We ran HSE06 on oxygen-vacancy–fluorine complex near the interface of an amorphous HfO$_{2}$ film on amorphous In$_{2}$O$_{3}$ (0.6 Å into the amorphous In2O3 from interface 1) (remark: one site in one model; a lower structure may be missing; not checked against measurements) and found that its binding energy (positive if bound) relative to interstitial F 5.8 Å into the amorphous In$_{2}$O$_{3}$, Fermi level at the VBM of amorphous In$_{2}$O$_{3}$ is -1.29 eV, its F binding energy relative to interstitial F 5.8 Å into a-In$_{2}$O$_{3}$, positive if bound, E$_{F}$ at midgap of a-In$_{2}$O$_{3}$ is 0.75 eV and its E$_{b}$(F) referenced to F interstitial 5.8 Å inside a-In$_{2}$O$_{3}$, bound > 0, E$_{F}$ = E$_{C}$ of a-In$_{2}$O$_{3}$ is 1.36 eV.